Compound	System	Theory	Remark	Result
amorphous SiO2 with 4.1 OH per nm²	band of the Si-O stretch of OH bonded to Si (mixed with the bend of OH bonded to Si; motion of the slab's own bonds; the highest in wavenumber of 3 such; one mode per cell) at the reacting site before the step O-H* + O-SiMe2(NMe2)* → (O)2SiMe2* + HNMe2 (earlier: SiMe2(NMe2)2 binds at O-H and loses NMe2 as HNMe2), 1.5 nm² cell	PBEsol	not checked against measurements; one small patch, and a learned potential made the glass; rough, from few k-points	infrared intensity (per cell, summed over both in-plane directions) 7.3 km/mol
wurtzite-phase Al0.67Sc0.33N(0001) layer between two molybdenum (110) contacts held at the same potential	8 cation planes thick, ordered alloy with zigzag chains of the rarer cation, bcc Mo strained to fit the film, single domain, with 1/3 F added for each outermost cation at its top interface, at the top electrode	r2SCAN+rVV10	this method missed its lab check; an interface reacted; includes any change in the interface's bonding	change in the electron barrier on polarization switching (pointing away from the electrode minus toward it) -0.29 eV; effective screening length -0.012 Å